At the GGA-PBEsol level, the band of the Si-O stretch of OH bonded to Si (the higher in wavenumber of 2 such; one mode per cell) at the reacting site after the step O-SiH3* + H2O → O-SiH2(OH)* + H2 (earlier: SiH3(NiPr2) binds at O-H and loses NiPr2 as HNiPr2) on SiO2(101) (α-cristobalite, 4.9 single silanols/nm²) (in-plane cell area of 1.6 nm²) (remark: not checked against measurements; the product may have lower forms) shows an IR band intensity per simulation cell (electric field along the surface normal) of 61 km/mol.